Computed values

| formula | case | functional | remark | electron-impact total ionization cross section (TICS) at 70 eV [Å²] | electron-impact total ionization cross section (TICS) at 100 eV [Å²] | electron-impact total ionization cross section (TICS) at 200 eV [Å²] | electron-impact total ionization cross section (TICS) at 500 eV [Å²] | electron-impact total ionization cross section (TICS) at 1000 eV [Å²] |
|---|---|---|---|---|---|---|---|---|
| gaseous SnMe3(CH2tBu) | name: trimethyl(neopentyl)tin | binary-encounter-Bethe (BEB) theory on Hartree-Fock orbitals with an ωB97M-V threshold | not checked against measurements | 26.0 | 25.1 | 19.6 | 11.3 | 6.80 |
| gaseous Rh(O2CH)3 | name: tris(formato)rhodium | binary-encounter-Bethe (BEB) theory on Hartree-Fock orbitals with an ωB97M-V threshold | not checked against measurements; its ionization threshold is unsure; Hartree-Fock's electronic state may differ from DFT's | 16.1 | 16.8 | 14.8 | 9.45 | 5.92 |
| gaseous TeBr | name: tellurium monobromide | binary-encounter-Bethe (BEB) theory on Hartree-Fock orbitals with an ωB97M-V threshold | not checked against measurements | 9.08 | 8.29 | 6.00 | 3.28 | 1.93 |
| gaseous ZnMe2(thf) | name: dimethyl(tetrahydrofuran)zinc | binary-encounter-Bethe (BEB) theory on Hartree-Fock orbitals with an ωB97M-V threshold | not checked against measurements | 19.9 | 19.7 | 16.1 | 9.85 | 6.12 |